compound	system	method	remark	distortion energy of the surface on adsorption [eV]	deformation energy of the adsorbate [eV]	adsorbate-surface interaction energy E_int at the adsorbed geometry [eV]	ΔEc,nl on adsorption (nonlocal dispersion term) [eV]	ΔZPE_ads [eV]	harmonic wavenumber of the highest-frequency adsorbate mode [1/cm]
MoCl5 on a-SiO2 with 4.1 F per nm²	coverage 0.69 per nm², intact	r2SCAN+rVV10	one small patch, and a learned potential made the glass; the surface is metastable, as it has a lower form	0.03	0.05	-0.76	-0.53	0.03	474